Calculated properties

thermal ALD of CuAl on Al/Cu-terminated η2-CuAl(001) (axes b < c < a) from [Cu(iPr-amd)]2, then AlI3, then H2 (doses: 10 Pa for 2 s then 100 Pa for 10 s then 100 Pa for 10 s, with 5 s purges, iPr-amd: N,N'-diisopropylacetamidinate) was studied in a mean-field microkinetic model on optB88-vdW//rev-vdW-DF2 (worse than guessing on published processes) (remark: this model missed its lab check; growth from the precursor alone may be false; the precursor already loosens a ligand as it lands; the model has no sink for the precursor's carbon, so any that stays limits growth; self-limited growth, off the film's composition, with solid C favoured), where its net Al growth per cycle (400 °C) equals 0.00 atoms/nm² and its net Cu growth per cycle (400 °C) equals 0.35 atoms/nm².